Computed values

| crystal | space group | system | theory | remark | result |
|---|---|---|---|---|---|
| Mo1 Nb1 Ta1 W5 | R3m | point defect W_{Ta}^{×}, supercell of 32 atoms | r2SCAN meta-GGA | - | density of electronic states g(E) within roughly 0.4 eV on either side of the Fermi level 0.396 states/eV per atom |
| Cr1 N4 Ti3 | P4/mmm | point defect C_{N} (next to 6 Ti), 1 in every 16 substituted | r2SCAN meta-GGA | - | density of electronic states g(E) within roughly 0.4 eV on either side of the Fermi level 0.353 states/eV per atom; spin polarization near EF 1.10 %; total magnetic moment per cell 10.49 Bohr magnetons; largest on-site spin moment 2.700 Bohr magnetons |
| TiIrO4 | Cmmm | Al substituting for Ir, 1 in 4 | vdW-DF-cx | - | density of electronic states g(E) within roughly 0.4 eV on either side of the Fermi level 0.347 states/eV per atom |
| Ge1 Si2 Sn1 | P4/mmm | - | AM05 | - | density of electronic states g(E) within roughly 0.4 eV on either side of the Fermi level 0.578 states/eV per atom |
| Mo2 N5 Ta1 W2 | P3m1 | point defect V_{W}^{×} (site 1 of 2), supercell of 40 atoms | DFT-LDA | - | density of electronic states g(E) within roughly 0.4 eV on either side of the Fermi level 0.400 states/eV per atom |
| Ga4 N3 P1 | P3m1 | point defect Mg_{Ga} (site 2 of 4), 1 in every 16 substituted | DFT-LDA | - | density of electronic states g(E) within roughly 0.4 eV on either side of the Fermi level 0.053 states/eV per atom |
| C1 Ti1 W1 | P3m1 | - | DFT (PBEsol) | - | density of electronic states g(E) within roughly 0.4 eV on either side of the Fermi level 0.444 states/eV per atom |
| Ge2 Pt3 Zn3 | Pm | - | DFT (PBEsol) | - | density of electronic states g(E) within roughly 0.4 eV on either side of the Fermi level 0.324 states/eV per atom |
| Sn2Si3 | Cm | neutral O interstitial, 30-atom cell | r2SCAN meta-GGA | - | density of electronic states g(E) within roughly 0.4 eV on either side of the Fermi level 0.155 states/eV per atom |
| HfSiTe (hafnium silicon telluride) | - | sheet, biaxial strain ε∥ = +0.5% | r2SCAN+rVV10 | doubtful | density of electronic states g(E) within roughly 0.4 eV on either side of the Fermi level 0.243 states/eV per atom |
| Se2 Ta1 Te2 W1 | P3m1 | point defect As_{Te} (next to 3 Ta), 1 in every 8 substituted | DFT-LDA | - | density of electronic states g(E) within roughly 0.4 eV on either side of the Fermi level 0.444 states/eV per atom |
| Hf2 S5 Se2 Sn2 Te1 | P1 | - | DFT-LDA | - | density of electronic states g(E) within roughly 0.4 eV on either side of the Fermi level 0.197 states/eV per atom |